Computed values

Formula, Space group, System, Functional, Remark, Quadrupole coupling constant of ⁶⁷Zn [MHz], η_EFG
wurtzite ZnO, P63mc, "Ag on Zn's site next to a vacancy of Zn, charge 0, spin 1/2, about Cs symmetry, nucleus: Zn with 4 O at 1.96 to 1.98 Å, 4.39 Å from the atom with the most spin, mean of 2 alike", HSE06, "the sign means little, as η is near 1", -2.36, 0.90